optB88-vdW predicts that CdP2 (space group Pna21) (-1% biaxial strain in the (100) plane) has a mean electron mass of 0.51 electron masses.